crystal & case & functional & remark & enthalpy at 298 K relative to the separated reactants [kJ/mol] \\
\hline
the product complex of the gas-phase ligand exchange Zr(N(CH3)2)4 + Al(CH3)3 → Zr(N(CH3)2)3(CH3) + Al(N(CH3)2)(CH3)2 & singlet & r2SCAN-D4//ωB97X-D3(BJ) & not checked against measurements & -145.1 \\
intermediate complex in the ligand exchange WHBr4 + BH3 → WH2Br3 + BH2Br in the gas phase & doublet, before the old bond breaks but after the new one forms & ωB97M-V//ωB97X-D3(BJ) & not checked against measurements; strong spin-orbit coupling is left out & -78.8 \\